Computed values

C6H13O3P (space group P21/m); r²SCAN+rVV10 shifted to the HSE06 gap; refractive index n (λ → ∞): 1.58; ion-clamped dielectric constant: 2.51; real refractive index (589 nm): 1.60; long-wavelength Δn: 0.023; birefringence at 589 nm: 0.023; Abbe number (ν_d): 73
Ca3Cu2Zn2Bi4 (space group P-3m1, trigonal); r²SCAN+rVV10; enthalpy of formation: -0.48 eV per atom
RhCu8Zn6 (space group R-3, rhombohedral); r²SCAN; worst-axis resistivity scaling figure of merit ρ_0 × λ: 12.5 ×10⁻¹⁶ Ω m²
Ba2Ir3As4 (space group Fmmm, orthorhombic); r²SCAN; CIE L*: 72; a* value: -1; color parameter b*: -1; chroma in the CIE L*a*b* colour space: 2
Ca4MgSn3 (space group I4/mcm); r²SCAN; worst-axis resistivity scaling figure of merit ρ_0 × λ: 33.8 ×10⁻¹⁶ Ω m²
Y2Au (space group Cmc2_1, orthorhombic); r²SCAN; worst-axis resistivity scaling figure of merit ρ_0 × λ: 35.9 ×10⁻¹⁶ Ω m²
NiMn2Te4 (space group C2/m, monoclinic); r²SCAN; enthalpy of formation: -0.36 eV per atom
SrFeO3 (strontium ferrate(IV)) (space group P2_1/m, monoclinic); r²SCAN+U; electron band mass: 1.10 m_e
KGdHgS3 (space group Cmcm); r²SCAN+rVV10 shifted to the HSE06 gap; photon energy hν at the 1 per micron onset of direct absorption: 2.90 eV; theoretical offset of the absorption onset above the band gap: 0.09 eV; photon energy hν at the 10 per micron onset of direct absorption: 3.65 eV; direct optical absorption coefficient α at λ = 589 nm: 0.00 per μm; ideal solar cell efficiency for a 0.5 μm thick absorber with direct absorption only: 5.7 %
(NH4)2NaRh(NO2)6 (space group Fm-3, cubic); r²SCAN; average volume per atom: 9.7 Å3/atom
Cr5Mn (space group C2/m, monoclinic); r²SCAN; plasma energy ħω_p: 2.49 eV; root mean square (RMS) electron velocity on the Fermi surface: 2.38 ×10⁵ m/s; ρ_0 × λ: 20.2 ×10⁻¹⁶ Ω m²; lowest Drude plasma frequency: 2.20 eV; maximum Drude plasma frequency: 2.66 eV; ρλ along the most favorable axis: 16.2 ×10⁻¹⁶ Ω m²
K2Cu2IrO6 (space group R-3m); r²SCAN+U; EFG asymmetry parameter η at the O site: 0.17; unsigned quadrupole coupling constant (QCC) of O: 4.58 MHz; highest-frequency O NQR line: 1.37 MHz